Computed values

crystal & functional & remark & relative stability of substitutional O (energy above the lowest-energy O state there) [eV] & energy of interstitial O above the most favourable O configuration there [eV] \\
\hline
O diffusion along the Σ7 (0001) twist grain boundary in hcp Ru & PBEsol & the same calculation in r2SCAN missed its lab check & 0.71 & 0.00 \\
O diffusion in bulk Ir & r2SCAN & this method missed its lab check & 0.00 & 0.30 \\